AgFeF₅ (space group #15) / r2SCAN+U / calculated energy gap: 1.07 eV
Sc₃IrIn₂ (space group #65) / r2SCAN meta-GGA / ε_2 at 3 eV excluding the intraband (Drude) term: 17 / ε_2 at 5 eV excluding the intraband (Drude) term: 10